{"compound": "Fe7Ni16B6", "space_group": "#139", "method": "DFT (r2SCAN)", "maximum local moment m_max [Bohr magnetons]": 3.35, "magnetisation μ0M [T]": 1.06, "Fermi-level spin polarization magnitude [%]": 41, "energy advantage of parallel spin alignment over the best alternative arrangement [meV per magnetic atom]": 23}
{"compound": "Sr5Ir4As4Br2F4", "space_group": "P4/nmm", "method": "r2SCAN+rVV10", "enthalpy of formation [eV per atom]": -2.13}